DFT results

crystal & symmetry & functional & remark & heat of formation [eV atom⁻¹] \\
\hline
Ru$_2$PtAl$_3$ & No. 123 & PET-OMat-S (machine-learned potential) & - & -0.8 \\
B20 cobalt monogermanide & - & MACE-MPA-0 (machine-learned potential) & - & -0.2 \\
ordered Zn$_{0.25}$Cd$_{0.75}$Te$_{0.75}$S$_{0.25}$ & No. 8 & MS1 & doubtful: it includes the strain energy of another functional's geometry & -0.5 \\
V$_5$Pt & No. 12 & r2SCAN & - & -0.3 \\
Pb2Si3Ge5 & R3m & AM05 & doubtful: it includes the strain energy of another functional's geometry & 0.2 \\
Nb$_2$Ni$_4$Al$_3$Ge$_3$ & No. 139 & r2SCAN & - & -0.3 \\
Zr2As & P4/nmm & MACE-MPA-0 (machine-learned potential) & - & -0.9 \\
TiNbNi & No. 69 & optPBE-vdW & doubtful: it includes the strain energy of another functional's geometry & -0.2 \\